Calculated properties

Within r2SCAN, the (110) facet of Sc3BO6 [Pnma, No. 62] is found to have an E_surf of 1.44 J/m^2.
The (001) facet of OsSi2P4 [P1, No. 1] was studied in r2SCAN (remark: may be polar), where its E_surf equals 1.46 J/m^2.
La2PtN2 [I4/mmm, No. 139] was studied in HSE06, where its computed minimum direct band gap equals 0.18 eV and its computed band-gap energy (incl. SOC) equals 0.00 eV.
Within r2SCAN, Sr3B2N4 [Pm-3m, No. 221] is found to have a mean atomic volume of 16.5 Å³/atom.
The (010) facet of TlNbO3 [P1, No. 1] was studied in r2SCAN, where its E_surf equals 0.65 J/m^2.
CrZr3N6 [Cmc2_1, No. 36] was studied in r2SCAN, where its mean atomic volume equals 11.9 Å³/atom.
Within r²SCAN+rVV10, K5In4I9 [I4/mmm, No. 139] is found to have a density ρ of 3.95 g/cc, a signed distance to the hull of all other phases (positive above) of 28 meV per atom and an E_coh of 2.72 eV atom⁻¹.
KNaSr2Ti2Ta2N8 [Pm, No. 6] was studied in r2SCAN, where its computed minimum direct band gap equals 0.64 eV.